* Os₂O₅ [C2/m, monoclinic]: DFT-HSE06 V/N 12.6 A^3/atom
* Mg₂BeCd₃Te₆ [P3m1, trigonal]: DFT-PBEsol (remark: doubtful) one-third of the trace of the high-frequency dielectric tensor 7.425, mean κ_lat (T = 300 K) 2.877 W m-1 K-1, κ_ph(300 K) perpendicular to the c axis 3.188 W m-1 K-1, lattice thermal conductivity parallel to c (300 K) 2.254 W m-1 K-1, direction-averaged lattice contribution to the thermal conductivity at room temperature with every element isotopically pure 2.928 W m-1 K-1, directionally averaged long-wavelength refractive index 2.725
* ScAgS₂ [P4̄2₁m, tetragonal]: DFT-PBEsol formation energy per atom -1.25 eV/atom
* YZnP [P6̄m2, hexagonal], using the YCuP cell parameters: DFT-r2SCAN (remark: doubtful) polarization-averaged intraband plasma energy 1.991 eV, intraband plasma frequency ω_p (E ∥ ab) 2.055 eV, c-axis Drude plasma frequency 1.857 eV, c-axis resistivity scaling figure of merit (ρ_0λ) 69.29 10⁻¹⁶ Ω m²
* NiZnAs [P4/nmm, tetragonal]: DFT-PBEsol N(E) within ~0.2 eV of E_F 0.438 states/eV per atom, G_Hill 47.90 GPa, E_VRH 126.7 GPa, elastic modulus C11 180.9 GPa, elastic modulus C12 71.69 GPa, elastic modulus C13 84.85 GPa
* HfNb2C2 [Immm]: MS1 V/N 13.8 A^3/atom
* SrNiZnGe₂ [I4mm, tetragonal]: r2SCAN+rVV10 formation energy per atom -0.40 eV/atom
* ordered ScTe₀.₅S₀.₅ [R3m, rhombohedral], ε_biax = +2% in the (112̄0) plane, all other strains zero: DFT-r2SCAN average nearest-neighbour interatomic distance 2.703 Å, minimum first-shell distance around S 2.591 Å, largest S–ligand distance in the first coordination shell 2.676 Å
* BaB2GeO6 [R-3], -1.5% uniaxial strain along [0001]: r2SCAN+D3(BJ) V/N 11.5 A^3/atom
* Sc₃NiCu₂ [Cmmm, orthorhombic], biaxially strained by +1.5% in the (001) plane: DFT (LDA) N(E) within ~0.2 eV of E_F 0.722 states/eV per atom
* LiC₂O₂ [C2/m, monoclinic], biaxially strained by -1% in the (010) plane: DFT-HSE06 min. optical phonon freq. at Γ (imag. as negative) 88.69 cm^-1
* CaLa₂CSn [P4/mmm, tetragonal]: DFT-PBEsol N(E) within ~0.4 eV of E_F 0.353 states/eV per atom